First-principles data

With r²SCAN, we obtain for TaVB [Pnma, #62] a Re εr at 633 nm wavelength of 3.5 and an optical dielectric constant (imaginary part, 633 nm) of 23.
Calculations on Sr2Mg4Ag3Zn [P-4m2] with r²SCAN yield a Re εr at 633 nm wavelength of -17 and an optical dielectric constant (imaginary part, 633 nm) of 7.1.